Calculated properties

diamond cubic elemental silicon, defect pair of substitutional As and substitutional Pt, charge -1, spin 1, about C3v symmetry, nucleus: Si with 1 Pt at 2.31 Å and 3 Si at 2.33 to 2.36 Å, 2.31 Å from the atom with the most spin, mean of 3 alike | PBEsol on HSE06 geometries (remark: the ground state is unsure; sensitive to the k-mesh) | net unpaired spin inside the atomic Voronoi polyhedron: 0.127 electrons
4H-carborundum [P6₃mc, #186], Al substitutional on Si, 4H polytype, charge 0, spin 1/2, on the hexagonal site of Si, about C1 symmetry, nucleus: C with 4 Si at 1.88 to 1.90 Å, 3.01 Å from the atom with the most spin | DD-PBE0 on HSE06 geometries (remark: the cell is far too small for this state; sensitive to the k-mesh) | net unpaired spin inside the atomic Voronoi polyhedron: 0.049 electrons